{"compound": "oxygen vacancy in amorphous mixed In–Sn oxide, metal ratio In:Sn = 9:1", "system": "site-averaged, N = 8, O-site neighbors: 4 In", "method": "DFT-HSE06", "remark": "a learned potential made the glass; not checked against measurements", "lowest one-hop vacancy diffusion barrier, q = +2 [eV]": 0.45}
{"compound": "Cl dopant at the O site of amorphous In-Zn-O with cation ratio In:Zn = 1:1", "system": "avg. over sites", "method": "HSE06 (relaxed in HSE06)", "remark": "a learned potential made the glass; not checked against measurements; a lower hop is often missed; one hop doesn't show how mobile it is", "smallest single-hop migration energy barrier for Cl at charge +1 [eV]": 2.10}
{"compound": "V_O filled by one H in amorphous In-Hf-O, In:Hf = 5:1", "system": "averaged over 6 sites, each with 4 In neighbours", "method": "DFT-HSE06", "remark": "a learned potential made the glass; not checked against measurements; in r2SCAN it would probably ionise first at some sites", "lowest activation energy for one-step transfer of H from metal to oxygen forming OH, charge +1 [eV]": 1.30}
{"compound": "V_O filled by one H in amorphous In-Mg-O, In:Mg = 5:1", "system": "avg. over sites", "method": "DFT-r2SCAN", "remark": "a learned potential made the glass; not checked against measurements", "lowest activation energy for one-step transfer of H from metal to oxygen forming OH, charge +1 [eV]": 1.10}
{"compound": "H interstitial in amorphous In-Sn-Zn-O (In:Sn:Zn = 1:1:1)", "system": "avg. over sites", "method": "DFT-r2SCAN", "remark": "a learned potential made the glass; not checked against measurements", "minimum single-hop proton migration barrier to another O, q = +1 [eV]": 0.67}
{"compound": "oxygen vacancy in amorphous mixed In–La oxide, metal ratio In:La = 5:1", "system": "average of 7 sites, O surrounded by 3 In + 1 La", "method": "DFT-HSE06", "remark": "a learned potential made the glass; not checked against measurements", "lowest one-hop vacancy diffusion barrier, q = +2 [eV]": 0.27}
{"compound": "oxygen interstitial (O_i) in low-density amorphous InGaZnO₄, density 4.75 g/cc", "system": "avg. over sites", "method": "HISS", "remark": "a learned potential made the glass; not checked against measurements; it may sooner change its charge at most sites; a lower hop is often missed", "lowest single-hop barrier (charge 0, the O-O bond passes to another pair of O) [eV]": 1.93}
{"compound": "oxygen vacancy in amorphous In–Ga–Zn–O (In:Ga:Zn = 2:1:3)", "system": "avg. over sites", "method": "DD-PBE0", "remark": "a learned potential made the glass; not checked against measurements", "lowest one-hop vacancy diffusion barrier, q = +2 [eV]": 0.61}
{"compound": "H interstitial in amorphous Ga-Sn-O (Ga:Sn = 1:1)", "system": "avg. over sites", "method": "HSE06 (relaxed in HSE06)", "remark": "a learned potential made the glass; not checked against measurements; in r2SCAN it would probably ionise first at some sites", "minimum one-step diffusion barrier for H hopping between metal neighbors in the -1 charge state [eV]": 1.16}
{"compound": "H_O (one H on an O site) in amorphous In-Sn-Zn oxide with In:Sn:Zn = 3:1:2", "system": "avg. over sites", "method": "DD-PBE0", "remark": "a learned potential made the glass; not checked against measurements; only 6 of 12 sites gave a value; in r2SCAN it would probably ionise first at some sites", "minimum one-step diffusion barrier for H hopping between metal neighbors in the +1 charge state [eV]": 1.28}
{"compound": "O interstitial in amorphous In-Ga-O (In:Ga = 1:2)", "system": "mean over 6 sites with 1 In + 2 Ga around the defect's anion", "method": "DFT-HSE06", "remark": "a learned potential made the glass; not checked against measurements; it may sooner change its charge at some sites; a lower hop is often missed", "lowest single-hop barrier (charge -2, the spare oxide ion moves on) [eV]": 1.23}
{"compound": "interstitial H in amorphous Sn-Zn oxide (Sn:Zn = 1:2)", "system": "mean over sites", "method": "DD-PBE0", "remark": "a learned potential made the glass; not checked against measurements; only 6 of 18 sites gave a value; in r2SCAN it would probably ionise first at some sites", "lowest activation energy for one-step transfer of H from metal to oxygen forming OH, charge -1 [eV]": 0.90}
{"compound": "H_O (one H on an O site) in amorphous In-Sn-Zn oxide with In:Sn:Zn = 4:1:1", "system": "avg. over sites", "method": "DD-PBE0", "remark": "a learned potential made the glass; not checked against measurements; in r2SCAN it would probably ionise first at some sites", "minimum one-step diffusion barrier for H hopping between metal neighbors in the +1 charge state [eV]": 1.49, "lowest activation energy for one-step transfer of H from metal to oxygen forming OH, charge +1 [eV]": 0.97}
{"compound": "interstitial N₂ in amorphous InGaZnO_x (In:Ga:Zn = 1:2:1)", "system": "mean over sites beside voids", "method": "HSE06 (relaxed in HSE06)", "remark": "a learned potential made the glass; not checked against measurements; a lower hop is often missed; one hop doesn't show how mobile it is", "minimum activation energy for a single N₂ diffusion jump in the 0 charge state [eV]": 2.14}
{"compound": "fluorine-on-oxygen substitutional defect in amorphous indium-gallium-zinc oxide (In:Ga:Zn molar ratio of 1:1:2)", "system": "avg. over sites", "method": "DD-PBE0", "remark": "a learned potential made the glass; not checked against measurements; a lower hop is often missed; one hop doesn't show how mobile it is; the sites that gave a value needn't be typical", "smallest single-hop migration energy barrier for F at charge +1 [eV]": 1.63}
{"compound": "interstitial H in amorphous In-Ga-Mg oxide (In:Ga:Mg = 1:1:1)", "system": "mean over sites", "method": "DD-PBE0", "remark": "a learned potential made the glass; not checked against measurements; in r2SCAN it would probably ionise first at some sites", "minimum one-step diffusion barrier for H hopping between metal neighbors in the -1 charge state [eV]": 0.89}
{"compound": "Cl interstitial in amorphous In-Ga-Zn-O (In:Ga:Zn = 1:4:1)", "system": "avg. over sites", "method": "HISS", "remark": "a learned potential made the glass; not checked against measurements; a lower hop is often missed; one hop doesn't show how mobile it is", "smallest single-hop migration energy barrier for Cl at charge -1 [eV]": 1.64}
{"compound": "Cl dopant at the O site of amorphous Ga-Zn-O with cation ratio Ga:Zn = 1:1", "system": "avg. over sites", "method": "DFT-HSE06", "remark": "a learned potential made the glass; not checked against measurements; a lower hop is often missed; one hop doesn't show how mobile it is", "smallest single-hop migration energy barrier for Cl at charge +1 [eV]": 1.60}
{"compound": "F interstitial in amorphous In-Ga-Zn-O (In:Ga:Zn = 4:1:1)", "system": "avg. over sites", "method": "HISS", "remark": "a learned potential made the glass; not checked against measurements; a lower hop is often missed; one hop doesn't show how mobile it is", "smallest single-hop migration energy barrier for F at charge -1 [eV]": 1.02}
{"compound": "Cl dopant at the O site of amorphous In-Zn-O with cation ratio In:Zn = 5:1", "system": "avg. over sites", "method": "HSE06 (relaxed in HSE06)", "remark": "a learned potential made the glass; not checked against measurements; a lower hop is often missed; one hop doesn't show how mobile it is", "smallest single-hop migration energy barrier for Cl at charge +1 [eV]": 1.98}
{"compound": "V_O filled by one H in amorphous Sn-Zn-O, Sn:Zn = 2:1", "system": "avg. over sites", "method": "HISS", "remark": "a learned potential made the glass; not checked against measurements", "minimum one-step diffusion barrier for H hopping between metal neighbors in the +1 charge state [eV]": 2.05}
{"compound": "fluorine-on-oxygen substitutional defect in amorphous indium-gallium-zinc oxide (In:Ga:Zn molar ratio of 4:2:3)", "system": "avg. over sites", "method": "DFT-HSE06", "remark": "a learned potential made the glass; not checked against measurements; a lower hop is often missed; one hop doesn't show how mobile it is", "smallest single-hop migration energy barrier for F at charge +1 [eV]": 1.66}
{"compound": "interstitial F in amorphous In-Ga-Zn oxide (In:Ga:Zn = 3:1:1)", "system": "mean over 5 sites with 2 In around the defect's anion", "method": "DFT-HSE06", "remark": "a learned potential made the glass; not checked against measurements; a lower hop is often missed; one hop doesn't show how mobile it is", "smallest single-hop migration energy barrier for F at charge -1 [eV]": 0.84}
{"compound": "interstitial O in amorphous In-Ga oxide (In:Ga = 1:1)", "system": "mean over sites", "method": "DFT-HSE06", "remark": "a learned potential made the glass; not checked against measurements; it may sooner change its charge at some sites; a lower hop is often missed", "lowest single-hop barrier (charge -2, the spare oxide ion moves on) [eV]": 0.88}
{"compound": "oxygen vacancy in amorphous mixed In–Ga oxide, metal ratio In:Ga = 1:5", "system": "avg. over sites", "method": "DD-PBE0", "remark": "a learned potential made the glass; not checked against measurements", "lowest one-hop vacancy diffusion barrier, q = +2 [eV]": 0.80}
{"compound": "an O vacancy in amorphous Sn-Zn oxide (Sn:Zn = 1:1)", "system": "mean over sites", "method": "DD-PBE0", "remark": "a learned potential made the glass; not checked against measurements; in r2SCAN it would probably ionise first at most sites; a larger cell would probably lower r2SCAN's barrier at most sites", "lowest one-hop vacancy diffusion barrier, q = 0 [eV]": 1.63}
{"compound": "H interstitial in amorphous In-W-O (In:W = 5:1)", "system": "avg. over sites", "method": "DD-PBE0", "remark": "a learned potential made the glass; not checked against measurements; in r2SCAN it would probably ionise first at some sites", "lowest activation energy for one-step transfer of H from metal to oxygen forming OH, charge -1 [eV]": 1.02, "minimum one-step diffusion barrier for H hopping between metal neighbors in the -1 charge state [eV]": 0.65}